Computed values

Formula; Symmetry; Theory; Result
Fr3OI; P63/mmc; r2SCAN + SOC; "spin splitting of the valence band 0.00 meV; linear spin-splitting coefficient for holes 0.00 eV Å; conduction-electron spin splitting 0.00 meV; spin-splitting coefficient α for conduction electrons 0.00 eV Å"
Sr2SbCl; I41/amd; r2SCAN + SOC; "spin splitting of the valence band 0.00 meV; linear spin-splitting coefficient for holes 0.00 eV Å; conduction-electron spin splitting 0.00 meV; spin-splitting coefficient α for conduction electrons 0.00 eV Å"
Mg2InTaO6; R3; r2SCAN + SOC; "spin splitting of the valence band 38 meV; conduction-electron spin splitting 16 meV; spin-splitting coefficient α for conduction electrons 0.20 eV Å"
α-potassium hydrogen fluoride; -; r2SCAN + SOC; "spin splitting of the valence band 0.00 meV; linear spin-splitting coefficient for holes 0.00 eV Å; conduction-electron spin splitting 0.00 meV; spin-splitting coefficient α for conduction electrons 0.00 eV Å"
FrPtIO6; P312; r2SCAN + SOC; "spin splitting of the valence band 130 meV; conduction-electron spin splitting 160 meV"
C13H17NO; P21; r2SCAN + SOC; "spin splitting of the valence band 0.00 meV; conduction-electron spin splitting 0.00 meV"
LaSi3N5; P212121; r2SCAN + SOC; "spin splitting of the valence band 0.00 meV; conduction-electron spin splitting 0.00 meV"
RbSH·H2O; Cmc21; r2SCAN + SOC; "spin splitting of the valence band 0.00 meV; conduction-electron spin splitting 0.00 meV"
tetragonal lead titanium oxide; -; r2SCAN + SOC; "spin splitting of the valence band 13 meV; linear spin-splitting coefficient for holes 0.39 eV Å; conduction-electron spin splitting 0.00 meV"
lanthanum orthophosphate (LaPO4); I41/a; r2SCAN + SOC; "spin splitting of the valence band 0.00 meV; linear spin-splitting coefficient for holes 0.00 eV Å; conduction-electron spin splitting 0.00 meV; spin-splitting coefficient α for conduction electrons 0.00 eV Å"
Fr2P3; Fmmm; r2SCAN + SOC; "spin splitting of the valence band 0.00 meV; linear spin-splitting coefficient for holes 0.00 eV Å; conduction-electron spin splitting 0.00 meV; spin-splitting coefficient α for conduction electrons 0.00 eV Å"
V2Ru2SbAs; Pm; r2SCAN + SOC; "spin splitting of the valence band 0.00 meV; conduction-electron spin splitting 0.00 meV"
Th2H2TeS2; R-3m; r2SCAN + SOC; "spin splitting of the valence band 0.00 meV; linear spin-splitting coefficient for holes 0.00 eV Å; conduction-electron spin splitting 0.00 meV; spin-splitting coefficient α for conduction electrons 0.00 eV Å"
Ba3CaBi2O9; Immm; r2SCAN + SOC; "spin splitting of the valence band 0.00 meV; linear spin-splitting coefficient for holes 0.00 eV Å; conduction-electron spin splitting 0.00 meV; spin-splitting coefficient α for conduction electrons 0.00 eV Å"
K4SrU3O12; Im-3m; r2SCAN + SOC; "spin splitting of the valence band 0.00 meV; linear spin-splitting coefficient for holes 0.00 eV Å; conduction-electron spin splitting 0.00 meV; spin-splitting coefficient α for conduction electrons 0.00 eV Å"
NaLiHSiB3O8; P21/c; r2SCAN + SOC; "spin splitting of the valence band 0.00 meV; linear spin-splitting coefficient for holes 0.00 eV Å; conduction-electron spin splitting 0.00 meV; spin-splitting coefficient α for conduction electrons 0.00 eV Å"